Task: estimate the r²SCAN+rVV10 result for PtSeO4 [Cmcm].
Answer: electron effective mass m* 0.50 m_0

Q: What does WC give for anti-Ruddlesden-Popper Sr4Sb2O [I4/mmm, tetragonal]?
A: The electron effective mass m* is 0.20 m_0.

Q: What does GGA-PBEsol give for tetragonal Cs2NaInClF5 [I4mm, tetragonal]?
A: The electron effective mass m* is 0.52 m_0.

Task: estimate the GGA-PBEsol result for Rb3CoH6 [Fm-3m] (+2.4% biaxial strain in the (111) plane).
Answer: electron effective mass m* 0.68 m_0

Q: What does rev-vdW-DF2 give for trigonal Zr3PtS6Se2 [P3m1, trigonal] (remark: doubtful: the gap is so narrow that the bands may be inverted)?
A: The electron effective mass m* is 0.55 m_0.

Q: What does WC give for Ru2As3P [Pm]?
A: The electron effective mass m* is 0.71 m_0.

Q: What does vdW-DF-cx give for Ga2TeSe [P-3m1]?
A: The electron effective mass m* is 0.08 m_0.

Task: estimate the SOGGA result for phenanthrene (C14H10) (pressurized to 3 GPa) (remark: doubtful).
Answer: electron effective mass m* 2.20 m_0

Task: estimate the mBJ result for AgBi3O6 [P2/m] (remark: doubtful).
Answer: electron effective mass m* 1.39 m_0

Task: estimate the GLLB-SC result for Mg2Zn2TeS3 [Cm].
Answer: electron effective mass m* 0.21 m_0

Task: estimate the r²SCAN result for tetragonal NbNO5 [P4/nmm, tetragonal].
Answer: electron effective mass m* 0.81 m_0

Task: estimate the vdW-DF-C09 result for cubic YGaO3 [Pm-3m, cubic].
Answer: electron effective mass m* 0.48 m_0